When the (001) facet of KHSe3 (P-1) (slab thickness = 12.6 Å) is calculated with PBEsol, the height difference between the highest and lowest nuclei in the film is 11.59 Å and the shortest interatomic distance is 1.487 Å.
When the Si_Ga defect (site 1 of 2) in Mg3Ga (R-3m) (1 in every 8 substituted) is calculated with r2SCAN, the ΔE_sub is 0.47 eV.
When the (100) facet of Cs2PtF4Cl2 (I4/mmm) (slab thickness = 7.0 Å) is calculated with r2SCAN, the electron affinity is 4.61 eV.
When the (100) facet of Ba2MgAs2 (Cmc2_1) (slab thickness = 4.5 Å) is calculated with r2SCAN, the electron affinity is 1.19 eV.
We ran r2SCAN on HfZrO3 (C2/m) and found that its density of states within about 0.4 eV of the Fermi energy is 0.264 states/eV per atom.
We ran SevenNet-0 (machine-learned potential) on the S_As defect (site 2 of 2) in Ga6PAs5 (P31m) (1 in every 15 substituted) and found that its ΔE_sub is -0.34 eV.
When ordered Mg0.5Cd0.5Se (I-42d) is calculated with HSE06, the harmonic average of the effective mass of holes over crystal directions is 0.415 m₀, the modulus of rigidity (Hill average) is 16.91 GPa, the polycrystalline Young's modulus (Hill) is 45.52 GPa, the stiffness matrix element C11 is 62.19 GPa, the stiffness matrix element C12 is 42.78 GPa and the stiffness matrix element C13 is 42.88 GPa.
When a slab model of the (100) surface of PdCu8 (approximately 12 Å thick, {110} in cubic notation, with silver replacing the outermost copper) is calculated with PBEsol (remark: doubtful), the density of states within about 0.2 eV of the Fermi energy is 0.322 states/eV per atom.